We ran r²SCAN on CsSnClIBr (P4/mmm) and found that its reciprocal of the direction-averaged inverse hole effective mass is 0.048 m₀.